r2SCAN predicts that Al2Ag5CuNi2 (space group Pm) has a mean separation ⟨d⟩ between copper and its 12 closest neighbors of 2.726 angstrom and a mean separation ⟨d⟩ between silver and its 12 closest neighbors of 2.799 angstrom. r2SCAN gives AuCu5Co4Hf6 (space group Amm2) a mean separation ⟨d⟩ between copper and its 12 closest neighbors of 2.851 angstrom. r2SCAN gives Al3Ag2Cu2 (space group P1) a mean separation ⟨d⟩ between copper and its 12 closest neighbors of 2.741 angstrom. PBEsol gives W2Cu3Pt9Ni2 (space group Fmm2) a mean separation ⟨d⟩ between copper and its 12 closest neighbors of 2.692 angstrom. PBEsol predicts that Ru5CuNi4Co4 (space group Pm) has a mean separation ⟨d⟩ between copper and its 12 closest neighbors of 2.583 angstrom and a mean separation ⟨d⟩ between ruthenium and its 12 closest neighbors of 2.570 angstrom. r2SCAN gives Cu6Zn2Au3 (space group C2/m) a mean separation ⟨d⟩ between copper and its 12 closest neighbors of 2.674 angstrom and a mean separation ⟨d⟩ between zinc and its 12 closest neighbors of 2.677 angstrom. r2SCAN predicts that Ni6Ru8IrCu (space group C2/m) has a mean separation ⟨d⟩ between copper and its 12 closest neighbors of 2.602 angstrom and a mean separation ⟨d⟩ between iridium and its 12 closest neighbors of 2.600 angstrom. r2SCAN predicts that Ag4CuNiIr (space group Cm) has a mean separation ⟨d⟩ between copper and its 12 closest neighbors of 2.704 angstrom and a mean separation ⟨d⟩ between silver and its 12 closest neighbors of 2.790 angstrom. r2SCAN predicts that CuCd3Ti8 (space group C2/m) has a mean separation ⟨d⟩ between copper and its 12 closest neighbors of 2.961 angstrom and a mean separation ⟨d⟩ between cadmium and its 12 closest neighbors of 2.973 angstrom. r2SCAN gives NiCuPd8Fe (space group Cm) a mean separation ⟨d⟩ between copper and its 12 closest neighbors of 2.698 angstrom and a mean separation ⟨d⟩ between nickel and its 12 closest neighbors of 2.694 angstrom. r2SCAN gives AlAg4Cu4 (space group Cm) a mean separation ⟨d⟩ between copper and its 12 closest neighbors of 2.723 angstrom. r2SCAN gives AuCu2Co2Hf3 (space group Ama2) a mean separation ⟨d⟩ between copper and its 12 closest neighbors of 2.863 angstrom. PBEsol predicts that Zn8Cu3CoMn4 (space group Fmmm) has a mean separation ⟨d⟩ between copper and its 12 closest neighbors of 2.604 angstrom. r2SCAN predicts that PtCuNi2Co (space group C2) has a mean separation ⟨d⟩ between copper and its 12 closest neighbors of 2.564 angstrom and a mean separation ⟨d⟩ between platinum and its 12 closest neighbors of 2.567 angstrom. r2SCAN predicts that Cu3Zn5Au3 (space group Cm) has a mean separation ⟨d⟩ between copper and its 12 closest neighbors of 2.712 angstrom and a mean separation ⟨d⟩ between zinc and its 12 closest neighbors of 2.715 angstrom. r2SCAN gives W2Ru2CuNi3 (space group Fmmm) a mean separation ⟨d⟩ between copper and its 12 closest neighbors of 2.618 angstrom.